DD-PBE0 gives H_i in amorphous InGaZnO4 generated with a cooling rate of 3 K/ps (remark: a learned potential made the glass; not checked against measurements) a site-to-site standard deviation of the charge transition level ε(+1/-1) with the -1 state restricted to the hydride of 0.15 eV.